First-principles data

r²SCAN gives Y2Zn in Pnma, no. 62 a shear modulus of 31.4 GPa, a Young's modulus E of 78.9 GPa, a Poisson ratio of 0.26, a density of 5.20 g/cm^3, a bulk modulus B of 54.1 GPa and a universal anisotropy index (5G_V/GR + KV/KR − 6) of 0.62.